formula & symmetry & system & theory & remark & result \\
\hline
(001)-oriented polar orthorhombic Hf0.5Zr0.5O2 (space group Pca2_1) between short-circuited tantalum-terminated TaN(111) electrodes & - & tFE = 8 cation layers, ordered cations, B1-TaN strained to the FE lattice, abrupt monodomain model, P vs. cubic fluorite & r2SCAN+rVV10 & this method missed its lab check; an electrode reconstructed; includes any change in the interface's bonding & change in the electron barrier on polarization switching (pointing away from the electrode minus toward it) -0.64 eV; change in the electron barrier on polarization switching (pointing away from the electrode minus toward it, scaled to a thick film) -0.56 eV; effective screening length -0.045 Å \\
the reaction NH3* → NH2* + H* on Mo(110) precovered with 2.7 N(CH3)2 per nm² & - & 1.12 nm² cell & harmonic transition-state theory on r2SCAN+rVV10//rev-vdW-DF2 & the same calculation in rev-vdW-DF2 missed its lab check on clean surfaces' barriers; any barrier to entering the layer is left out & log10 of the reaction probability per collision from the gas (300 °C, if the layer doesn't block it) -0.1 \\
wurtzite GaN with Zn on 6.25% of the cation sites and W on 2.08% of the cation sites & - & stress-free, one quasi-random Ga44Zn3WN48 cell, single domain & r2SCAN+rVV10 & not checked against measurements & elastic constant C11 348 GPa; elastic constant C12 135 GPa; elastic constant C13 98 GPa; elastic constant C33 374 GPa; elastic constant C44 91 GPa \\
inward migration of H at the Mo3Si(110) surface with Si termination & - & H at 1.5 at./nm², from its strongest binding site on the surface to its strongest within 2.15 Å below it & RPBE on rescaled rev-vdW-DF2 geometries & not checked against measurements & overall barrier (without zero-point energy) 0.90 eV \\
a-Al2O3 (7.2 OH/nm²) & - & SiH4 adsorbed, 1.11 nm² surface unit cell & ωB97M-V//r2SCAN+rVV10 & not checked against measurements; includes a surface proton's move; one patch of a glass that a learned potential made; the slab has a lower form & molecular adsorption energy (negative if bound) -0.51 eV \\
cell of 16 MgO formula units in the NaCl structure with 4 Be substituting for Mg & - & single quasirandom P1 structure, (001) thin film at a biaxial misfit strain of +2%, pseudocubic lattice parameters a ≤ b & r2SCAN+rVV10 & this method missed its lab check; r2SCAN+rVV10 missed a lab check of how strain shifts anatase's soft mode & soft-mode frequency along a 318 cm-1; soft-mode frequency along b 262 cm-1; soft-mode frequency along c 442 cm-1; soft-mode share of the ionic permittivity along a 0.11; soft-mode share of the ionic permittivity along b 0.12; soft-mode share of the ionic permittivity along c 0.09 \\
alpha-quartz SiO2 & P3221 & Mg on Si's site next to interstitial H, charge 0, spin 1/2, about C1 symmetry, nucleus: H with 1 O at 0.97 Å, part of the defect, 2.61 Å from the atom with the most spin & HSE06 & - & principal ¹H hyperfine value (smallest in size) -1.46 MHz; principal ¹H hyperfine value (middle in size) -2.79 MHz; principal ¹H hyperfine value (largest in size) 4.43 MHz \\
cubic AuAl2 & #225 & point defect Au_i & RPBE & the same calculation in r2SCAN missed its lab check on diffusion in compounds & migration barrier 1.13 eV; activation energy of diffusion, formation plus migration (stoichiometric crystal at 300 °C) 2.43 eV \\
N_O defect in a-Ga-Zn-O (Ga/Zn = 1/1) & - & q = 0, d(N–Ga) = 1.84, 1.88 Å, d(N–Zn) = 1.93 Å & r²SCAN & a learned potential made the glass & Bader charge of that N -1.17 e \\
amorphous InGaZnO4 cooled from the melt at 270 K/ps & - & In atom (bonded to 5 O at 2.05 to 2.20 Å), pristine structure from quench run 7 & LAK on r2SCAN geometries & such values missed their lab check, which had only other elements; a learned potential made the glass; the sign means little, as η is near 1 & quadrupole coupling C_Q of ¹¹⁵In 185 MHz \\
interstitial B solute at the [001] Σ5 (310) symmetric tilt grain boundary in L1₂-structured Al3Sc & - & area per solute atom of 1.06 nm² & r²SCAN & not checked against measurements & Rice-Wang change in the work of separation per solute atom (negative if embrittling) (solute left where the cleavage finds it) 0.40 eV; change in the work of separation per area (solute left where the cleavage finds it) 0.06 J/m²; free-surface segregation energy from an interstitial site in bulk Al3Sc (negative if bound) (solute left where the cleavage finds it) -0.65 eV \\
bare Cu(111) & - & reaction [C2H2O2]H* + RuO4 → [C2H2O2]ORuO2(OH)* at a full inhibitor layer of acetic acid (bound by AcOH → C2H3O2* + ½ H2; 6.7 per nm²), 1.48 nm² cell, gas at 10 Pa & transition-state theory on rev-vdW-DF2//r2SCAN+rVV10 & not checked against measurements; from a constrained structure, not a true saddle; the adsorbed precursor is ionized, so this holds only at about one per cell; with estimated vibrations & Arrhenius activation energy of the reaction from the adsorbed state (250 °C) 0.31 eV; log10 of the rate constant of the reaction from the adsorbed state in s⁻¹ (250 °C) 8.5; log10 of the forward rate per site in s⁻¹, ignoring the reverse reaction (250 °C) 3.2 \\
gaseous LuI3 & - & name: lutetium triiodide & ωB97X-D3(BJ) & - & zero-point energy 0.044 eV \\
gaseous MoBr(CO)3 & - & name: bromotricarbonylmolybdenum & B2GP-PLYP-D3(BJ)//ωB97X-D3(BJ) & not checked against measurements & vertical ionization energy 8.82 eV; adiabatic ionization energy 8.45 eV; vertical electron affinity 3.29 eV; adiabatic electron affinity 3.72 eV; anion vertical detachment energy 4.03 eV \\
fluorinated silicate glass (SiOF) containing 7 at.% F (Si36F8O68 cell) & - & reaction Si-O + HCl → Si-Cl + H-O of one molecule with one Si-O bond, at one 1.59 Å bond picked as typical, with the attacked Si bonded to 1 F and 3 O, and the leaving O to 2 Si at an angle of 153° to the bond & rev-vdW-DF2 on r2SCAN+rVV10 geometries & not checked against measurements; the glass is a bond-switching model & energy of the molecule beside the bond before it reacts (relative to the free gas and the empty glass) -0.25 eV \\
clean (110) surface of tantalum & - & C atom (in C2H5O; bonded to 2 H, O and C) of reacted EtOH (split into C2H5O (on Ta) and H (on Ta)), θ = 0.81 nm⁻² & r2SCAN on r2SCAN+rVV10 geometries & other products may be lower & Bader charge of C (ground state) 0.37 e; Bader charge of C (with the core hole, counting its charge) -0.68 e; adsorbate's gain of Bader electrons with the core hole (which overstates the charge transfer) 0.45 \\
vapor-phase conversion of BCl3 and BH3 into BHCl2 and BH2Cl by exchange of ligands & - & - & CCSD(T)//ωB97X-D3(BJ) & not checked against measurements & transition-state enthalpy at 298 K (relative to the separated reactants, singlet path, step 2 of 2) -12.9 kJ/mol \\
extra Ba atom in OSG (SiCOH) with a methyl group on every Si & - & charge state q = +2, lowest-energy site per supercell, averaged over supercells & r²SCAN & this method missed its lab check; the glass is a bond-switching model & distance from Ba to its nearest atom 2.69 Å \\
OH-terminated a-WO3 (4.1 OH/nm²) as a model for tungsten native oxide & - & reaction [C5H13O2Si]* + Ru(tmm)(CO)3 → [C5H13O2Si]Ru(tmm)(CO)2* + CO (Ru(tmm)(CO)3 = tricarbonyl(trimethylenemethane)ruthenium) at a full inhibitor layer of trimethoxy(propyl)silane (bound by Si(nPr)(OMe)3 + H* → SiC5H13O2* + CH4O; 2.0 per nm²), less one molecule per cell,, A = 1.46 nm², P = 10 Pa & transition-state theory on HSE06-D3(BJ)//r2SCAN+rVV10 & not checked against measurements; an unconfirmed saddle; one patch of a glass that a learned potential made; with estimated vibrations & log10 of the net rate per site in s⁻¹, ignoring competing reactions (150 °C) -15.0; log10 of the net rate per site in s⁻¹, ignoring competing reactions (250 °C) -12.3; log10 of the net rate per site in s⁻¹, ignoring competing reactions (350 °C) -10.5 \\
cubic W & #229 & Cu on W's site at the coherent twin boundary on (112) & RPBE on r2SCAN geometries & not checked against measurements & segregation energy (on the site nearest the fault plane, negative if bound) 0.028 eV; segregation energy (on the lowest site near the fault, negative if bound) -0.460 eV \\
reaction [Pt(H2O)4]²⁺ + C3H2O4²⁻ ⇌ [Pt(C3H2O4)(H2O)2] + 2 H2O in aqueous solution & - & ligand, in any protonation state: malonate & r2SCAN-D4/SMD//B3LYP-D4 with 12 explicit outer waters & the same calculation in ωB97M-V/SMD missed its lab check; the method's mean absolute error on like measurements is 1.9 log units & log10 of the binding constant at 25 °C 11.0 \\
perovskite phase of CaTiO3 & - & (111) film at 0% biaxial strain, space group Pnma, pseudocubic axes a ≤ b ≤ c, single domain at 0 K and fixed strain & r2SCAN+rVV10 with PBEsol's Born charges and ε∞ & this method missed its lab check; functionals disagree on whether it's polar; its symmetry isn't settled; r2SCAN+rVV10 overestimates undoped CaTiO3's permittivity & permittivity between fields of ±1 MV/cm (normal to the film) 220; polarization induced by 1 MV/cm (normal to the film) 19.38 μC/cm²; energy density stored at 1 MV/cm (normal to the film) 6.75 J/cm³ \\
diamond (C) & - & point defect Mn_i, in the lowest-energy configuration along its migration path & PBEsol & the same calculation in r2SCAN missed its lab check & lowest principal value of the elastic dipole (positive if it expands the crystal) (charge +1, Fermi level at the valence band top) 27.8 eV; middle principal value of the elastic dipole (positive if it expands the crystal) (charge +1, Fermi level at the valence band top) 50.6 eV; highest principal value of the elastic dipole (positive if it expands the crystal) (charge +1, Fermi level at the valence band top) 50.6 eV \\
N2O adsorbate on monoclinic HfO2(001) bearing 7.6 bridging F per nm² from fluorination & - & molecular adsorption, coverage 0.95 nm⁻² & HSE06-D3//r2SCAN+rVV10 & not checked against measurements; one of several forms of this termination; the surface is metastable, as it has a lower form & adsorption energy (negative if bound) -0.52 eV \\